Simulation summary

Ag (Fm-3m), free-standing [111] nanowire (d = 0.56 nm), 10 atoms/cell, 300 K, I ∥ wire axis
functional: RPBE on rescaled r2SCAN geometries
remark: not checked against measurements; partly reconstructed from the ideal cut
ballistic conductance: 3.00 G₀
area-normalized ballistic conductance: 0.909 ×10¹⁵ S/m²
ballistic conductance per unit area relative to bulk: 1.10
fraction of bulk conductivity at the same constant scattering time: 0.968

MoSi2 (I4/mmm), free-standing 1.06 nm diameter [100] nanowire, 21 atoms per repeat, as Mo7Si14, 300 K, current along the wire
functional: r2SCAN
remark: not checked against measurements; magnetic here, unlike the bulk, perhaps spuriously; functionals differ widely on its moments; its moments gain little, and may vanish with more k-points
ballistic conductance Gb with EF shifted by -0.2 eV: 6.13 G₀
ballistic conductance Gb with EF shifted by -0.1 eV: 5.68 G₀
ballistic conductance Gb with EF shifted by +0.1 eV: 5.98 G₀
ballistic conductance Gb with EF shifted by +0.2 eV: 6.17 G₀

Pd2Si (P-62m), free-standing 0.79 nm diameter [0001] nanowire, 12 atoms per repeat, as Pd8Si4, 300 K, current along the wire
functional: r2SCAN
remark: not checked against measurements; very sensitive to the Fermi level
ballistic conductance: 2.83 G₀
area-normalized ballistic conductance: 0.452 ×10¹⁵ S/m²
ballistic conductance per unit area relative to bulk: 0.964
fraction of bulk conductivity at the same constant scattering time: 0.452

Ta (Im-3m), free-standing [111] nanowire (d = 1.24 nm), 19 atoms/cell, 300 K, I ∥ wire axis
functional: r2SCAN
remark: not checked against measurements; magnetic here, unlike the bulk, perhaps spuriously; functionals differ widely on its moments
ballistic conductance: 11.6 G₀
area-normalized ballistic conductance: 0.745 ×10¹⁵ S/m²
ballistic conductance per unit area relative to bulk: 0.437
fraction of bulk conductivity at the same constant scattering time: 0.197
G↑/(G↑ + G↓) in the ballistic limit (↑ = majority spin): 53 %

TaN (P-6m2), free-standing [2-1-10] nanowire (d = 0.92 nm), longitudinal transport at 300 K, one 18-atom Ta9N9 unit per period
functional: RPBE on rescaled r2SCAN geometries
remark: not checked against measurements; functionals differ widely on its moments; another spin state competes
ballistic conductance Gb with EF shifted by -0.2 eV: 4.77 G₀
ballistic conductance Gb with EF shifted by -0.1 eV: 4.50 G₀
ballistic conductance Gb with EF shifted by +0.1 eV: 4.91 G₀
ballistic conductance Gb with EF shifted by +0.2 eV: 4.65 G₀

TiSi2 (Fddd), free-standing 0.75 nm diameter [100] nanowire, with a the shortest axis and c the longest, 15 atoms per repeat, as Ti5Si10, 300 K, current along the wire
functional: PBEsol on rescaled r2SCAN geometries
remark: not checked against measurements; partly reconstructed from the ideal cut
ballistic conductance: 1.94 G₀
area-normalized ballistic conductance: 0.345 ×10¹⁵ S/m²
ballistic conductance per unit area relative to bulk: 0.513
fraction of bulk conductivity at the same constant scattering time: 0.234

Al (Fm-3m), free-standing 0.95 nm diameter [111] nanowire, 31 atoms per repeat, 300 K, current along the wire
functional: r2SCAN
remark: not checked against measurements
ballistic conductance Gb with EF shifted by -0.2 eV: 6.60 G₀
ballistic conductance Gb with EF shifted by -0.1 eV: 6.30 G₀
ballistic conductance Gb with EF shifted by +0.1 eV: 9.74 G₀
ballistic conductance Gb with EF shifted by +0.2 eV: 8.69 G₀

NiSi (Pnma), free-standing [010] nanowire (d = 0.43 nm), longitudinal transport at 300 K, one 4-atom Ni2Si2 unit per period
functional: r2SCAN
remark: not checked against measurements
ballistic conductance Gb with EF shifted by -0.2 eV: 1.44 G₀
ballistic conductance Gb with EF shifted by -0.1 eV: 0.101 G₀
ballistic conductance Gb with EF shifted by +0.1 eV: 0.112 G₀
ballistic conductance Gb with EF shifted by +0.2 eV: 1.59 G₀

PtAl (P213), free-standing [100] nanowire (d = 0.87 nm), longitudinal transport at 300 K, one 20-atom Al10Pt10 unit per period
functional: r2SCAN
remark: not checked against measurements
ballistic conductance: 2.27 G₀
area-normalized ballistic conductance: 0.296 ×10¹⁵ S/m²
ballistic conductance per unit area relative to bulk: 1.46
fraction of bulk conductivity at the same constant scattering time: 0.821

IrAl (Pm-3m), free-standing [100] nanowire (d = 1.47 nm), longitudinal transport at 300 K, one 38-atom Al19Ir19 unit per period
functional: PBEsol on rescaled r2SCAN geometries
remark: not checked against measurements
ballistic conductance Gb with EF shifted by -0.2 eV: 14.9 G₀
ballistic conductance Gb with EF shifted by -0.1 eV: 14.1 G₀
ballistic conductance Gb with EF shifted by +0.1 eV: 15.1 G₀
ballistic conductance Gb with EF shifted by +0.2 eV: 15.0 G₀

Au (Fm-3m), free-standing [110] nanowire (d = 0.73 nm), 7 atoms/cell, 300 K, I ∥ wire axis
functional: PBEsol + non-self-consistent spin-orbit coupling on rescaled r2SCAN geometries
remark: not checked against measurements
ballistic conductance Gb with EF shifted by -0.2 eV: 4.94 G₀
ballistic conductance Gb with EF shifted by -0.1 eV: 5.00 G₀
ballistic conductance Gb with EF shifted by +0.1 eV: 5.94 G₀
ballistic conductance Gb with EF shifted by +0.2 eV: 6.03 G₀

NbAs (I41md), free-standing [100] nanowire (d = 0.81 nm), longitudinal transport at 300 K, one 10-atom Nb5As5 unit per period
functional: PBEsol on rescaled r2SCAN geometries
remark: not checked against measurements; very sensitive to the Fermi level
ballistic conductance Gb with EF shifted by -0.2 eV: 3.04 G₀
ballistic conductance Gb with EF shifted by -0.1 eV: 2.05 G₀
ballistic conductance Gb with EF shifted by +0.1 eV: 3.73 G₀
ballistic conductance Gb with EF shifted by +0.2 eV: 3.98 G₀

CuAl2 (I4/mcm), free-standing [100] nanowire (d = 1 nm), longitudinal transport at 300 K, one 33-atom Al22Cu11 unit per period
functional: RPBE on rescaled r2SCAN geometries
remark: not checked against measurements; partly reconstructed from the ideal cut
ballistic conductance: 4.46 G₀
area-normalized ballistic conductance: 0.420 ×10¹⁵ S/m²
ballistic conductance per unit area relative to bulk: 0.445
fraction of bulk conductivity at the same constant scattering time: 0.226

RhAl (Pm-3m), free-standing [100] nanowire (d = 0.58 nm), longitudinal transport at 300 K, one 6-atom Al3Rh3 unit per period
functional: r2SCAN
remark: not checked against measurements
ballistic conductance: 3.05 G₀
area-normalized ballistic conductance: 0.889 ×10¹⁵ S/m²
ballistic conductance per unit area relative to bulk: 1.90
fraction of bulk conductivity at the same constant scattering time: 1.41

Nb (Im-3m), free-standing [110] nanowire (d = 0.45 nm), 4 atoms/cell, 300 K, I ∥ wire axis
functional: r2SCAN
remark: not checked against measurements; magnetic here, unlike the bulk, perhaps spuriously; another spin state competes
ballistic conductance: 1.67 G₀
area-normalized ballistic conductance: 0.830 ×10¹⁵ S/m²
ballistic conductance per unit area relative to bulk: 0.450
fraction of bulk conductivity at the same constant scattering time: 0.381
max(Gup, G_down)/G_total in the ballistic limit: 50 %

NiAl (Pm-3m), free-standing [100] nanowire (d = 0.91 nm), longitudinal transport at 300 K, one 16-atom Al8Ni8 unit per period
functional: RPBE on rescaled r2SCAN geometries
remark: not checked against measurements; functionals differ widely on its moments
ballistic conductance Gb with EF shifted by -0.2 eV: 9.59 G₀
ballistic conductance Gb with EF shifted by -0.1 eV: 10.5 G₀
ballistic conductance Gb with EF shifted by +0.1 eV: 9.35 G₀
ballistic conductance Gb with EF shifted by +0.2 eV: 8.06 G₀

CoSi2 (Fm-3m), free-standing [100] nanowire (d = 0.6 nm), longitudinal transport at 300 K, one 12-atom Co4Si8 unit per period
functional: r2SCAN
remark: not checked against measurements; partly reconstructed from the ideal cut; magnetic here, unlike the bulk, perhaps spuriously; gapped, so only thermal carriers conduct and the value is very unsure
ballistic conductance: 0.105 G₀
area-normalized ballistic conductance: 0.0287 ×10¹⁵ S/m²
ballistic conductance per unit area relative to bulk: 0.0362
fraction of bulk conductivity at the same constant scattering time: 0.0063

CoSi (P213), free-standing 1.21 nm diameter [100] nanowire, 48 atoms per repeat, as Co24Si24, 300 K, current along the wire
functional: RPBE on rescaled r2SCAN geometries
remark: not checked against measurements; functionals differ widely on its moments; the k-mesh may miscount a channel
ballistic conductance: 2.65 G₀
area-normalized ballistic conductance: 0.172 ×10¹⁵ S/m²
ballistic conductance per unit area relative to bulk: 2.29
fraction of bulk conductivity at the same constant scattering time: 1.64
G↑/(G↑ + G↓) in the ballistic limit (↑ = majority spin): 48 %

WC (P-6m2), free-standing [0001] nanowire (d = 0.61 nm), longitudinal transport at 300 K, one 8-atom W4C4 unit per period
functional: PBEsol on rescaled r2SCAN geometries
remark: not checked against measurements; partly reconstructed from the ideal cut; functionals differ widely on its moments
ballistic conductance Gb with EF shifted by -0.2 eV: 4.22 G₀
ballistic conductance Gb with EF shifted by -0.1 eV: 4.45 G₀
ballistic conductance Gb with EF shifted by +0.1 eV: 4.30 G₀
ballistic conductance Gb with EF shifted by +0.2 eV: 5.59 G₀

W (Im-3m), free-standing 0.47 nm diameter [111] nanowire, 3 atoms per repeat, 300 K, current along the wire
functional: RPBE on rescaled r2SCAN geometries
remark: not checked against measurements; functionals differ widely on its moments; a lower magnetic state may have been missed
ballistic conductance: 6.96 G₀
area-normalized ballistic conductance: 3.04 ×10¹⁵ S/m²
ballistic conductance per unit area relative to bulk: 3.53
fraction of bulk conductivity at the same constant scattering time: 2.22

RhSi (P213), free-standing [100] nanowire (d = 0.84 nm), longitudinal transport at 300 K, one 20-atom Rh10Si10 unit per period
functional: PBEsol on rescaled r2SCAN geometries
remark: not checked against measurements
ballistic conductance: 2.46 G₀
area-normalized ballistic conductance: 0.349 ×10¹⁵ S/m²
ballistic conductance per unit area relative to bulk: 3.55
fraction of bulk conductivity at the same constant scattering time: 2.57

Os (P63/mmc), free-standing [0001] nanowire (d = 1 nm), 24 atoms/cell, 300 K, I ∥ wire axis
functional: PBEsol + non-self-consistent spin-orbit coupling on rescaled r2SCAN geometries
remark: not checked against measurements; functionals differ widely on its moments
ballistic conductance: 9.65 G₀
area-normalized ballistic conductance: 0.965 ×10¹⁵ S/m²
ballistic conductance per unit area relative to bulk: 0.693
fraction of bulk conductivity at the same constant scattering time: 0.248

MoP (P-6m2), free-standing [10-10] nanowire (d = 0.92 nm), longitudinal transport at 300 K, one 26-atom Mo13P13 unit per period
functional: r2SCAN
remark: not checked against measurements; magnetic here, unlike the bulk, perhaps spuriously; functionals differ widely on its moments; very sensitive to the Fermi level
ballistic conductance: 1.40 G₀
area-normalized ballistic conductance: 0.162 ×10¹⁵ S/m²
ballistic conductance per unit area relative to bulk: 0.274
fraction of bulk conductivity at the same constant scattering time: 0.0956
max(Gup, G_down)/G_total in the ballistic limit: 50 %

Ir (Fm-3m), free-standing [100] nanowire (d = 0.65 nm), 9 atoms/cell, 300 K, I ∥ wire axis
functional: RPBE on rescaled r2SCAN geometries
remark: not checked against measurements; functionals differ widely on its moments; its moments gain little, and may vanish with more k-points
ballistic conductance: 3.51 G₀
area-normalized ballistic conductance: 0.799 ×10¹⁵ S/m²
ballistic conductance per unit area relative to bulk: 0.398
fraction of bulk conductivity at the same constant scattering time: 0.141
G↑/(G↑ + G↓) in the ballistic limit (↑ = majority spin): 48 %